Computed values

HfZrCo2Ni2Zn2 (No. 115) by r2SCAN+rVV10 -> mean density of states in a window of roughly ±0.4 eV centred on EF 0.681 states/eV per atom, enthalpy of mixing ΔH_mix from the F-43m end members ZrCoNiZn and HfCoNiZn 0.518 meV per atom
(110) MgAgBi surface (No. 216), 11.7 Å slab by r2SCAN -> work function 4.07 eV
Cs2BaCd2S4 (No. 12) by PET-OMAD-S (machine-learned potential) -> bulk modulus B0 21 GPa
(100) Cs2ReFBr5 surface (No. 107), 3.7 Å slab by HSE06 (remark: not the ground state) -> electron affinity 3.45 eV
(11-20) HfTiNi2 surface (No. 166), 4.1 Å slab by r2SCAN -> surface energy per unit area 2.00 J/m²
PdPtCuAl (No. 69) by optB88-vdW -> V/N 14.0 Å^3/atom
Nb2TaAu2 (Fmmm) by HSE12 -> V/N 17.5 Å^3/atom
Zr2WSi2 (No. 127) by HSE06 -> mean density of states in a window of roughly ±0.4 eV centred on EF 0.272 states/eV per atom, highest zone-center phonon frequency of the computed cell 453.7 cm⁻¹